InGaZnO4 (P2/m), Si on Ga's site next to Zn on Ga's site, Ga and Zn ordered in rows, charge 0 / r2SCAN meta-GGA / Bader charge of Zn (one atom 2.8 Å from the defect's centre): 1.34 e / Bader charge of O (one atom 2.9 Å from the defect's centre): -1.29 e / Bader charge of Zn (one atom 2.9 Å from the defect's centre): 1.33 e / Bader charge of O (one atom 3.0 Å from the defect's centre): -1.29 e / Bader charge of O (one atom 3.2 Å from the defect's centre): -1.49 e / Bader charge of O (one atom 3.5 Å from the defect's centre): -1.29 e
hydroxylated wurtzite ZnO(0001) (5.6 bridging OH/nm²), surface Zn atom (bonded to 3 O, and to O of the adsorbate; 1.3 Å below the adsorbate-free surface's top heavy atom) beside reacted acetic acid (split into C2H3O2 (on Zn) and H (on O)), θ = 0.92 nm⁻² / r2SCAN on r2SCAN+rVV10 geometries (remark: the slab has an unscreened polarization field; other products may be lower) / Bader charge of Zn (ground state): 1.29 e / Bader charge of Zn (with the core hole, counting its charge): 1.88 e